LaAlSiS5 [P21/c] was studied in r2SCAN+rVV10, where its ΔHf equals -1.45 eV/atom.
Within r2SCAN, Na2TcPb [No. 216] is found to have a ΔHf of 0.45 eV/atom.
Sr2YF7 [R-3] was studied in r2SCAN, where its ΔHf equals -4.35 eV/atom.
Zr2Nb4Mn7 [R-3m] was studied in PBEsol, where its ΔHf equals -0.11 eV/atom.
CoBe3 [Pm-3m] was studied in PBEsol, where its ΔHf equals -0.23 eV/atom.
Within r2SCAN, Mn6RhAl [No. 38] is found to have a ΔHf of -0.23 eV/atom.
Within r2SCAN+rVV10, LaHfO2(AsO4) [P-1] is found to have a ΔHf of -2.95 eV/atom.
Within r2SCAN, Cs2Mg3H8 [No. 12] is found to have a ΔHf of -0.29 eV/atom.
Within HSE06+D3, SbC2N2F5 [No. 63] is found to have a ΔHf of -1.08 eV/atom.
Zr4MoC5 [No. 166] was studied in r2SCAN, where its ΔHf equals -0.78 eV/atom.
Ga3VO6 [No. 12] was studied in r2SCAN+U, where its ΔHf equals -2.19 eV/atom.
CuNbO3 [No. 161] was studied in r2SCAN+U+rVV10, where its ΔHf equals -2.21 eV/atom.